First-principles data

| Compound | System | Theory | Remark | Work function difference (coated minus uncoated) [eV] |
|---|---|---|---|---|
| bare Cu(111) substrate | ordered monolayer of the thiol C11H22S (R-SH → RS* + ½ H2, R = undec-10-enyl), 3.64 molecules per nm², 1 per cell | BEEF-vdW on rev-vdW-DF2 geometries | this kind of calculation missed its lab check; without the metal adatoms that real thiolates bind; such changes were mostly too negative | -0.64 |